We ran r2SCAN on cubic ScN and found that its B/G ratio is 1.26, its longitudinal sound velocity is 10.1 km/s, its v_t is 6.26 km/s, its mean sound velocity v_m is 6.91 km/s, its Debye temperature is 914 K and its κ_L,min is 2.5 W m⁻¹ K⁻¹. As measured, it has a Debye temperature of 721 K.

We ran r2SCAN on Ba3GdRu2O9 (space group P63/mmc) and found that its main component V_zz of the EFG tensor at Gd is -1.15 ×10²¹ V/m², its quadrupole asymmetry parameter for gadolinium is 0.12, its abs(C_Q) for Gd is 35.2 MHz, its highest pure quadrupole resonance frequency of gadolinium is 17.7 MHz, its main component V_zz of the EFG tensor at Ru is -9.73 ×10²¹ V/m² and its quadrupole asymmetry parameter for ruthenium is 0.06.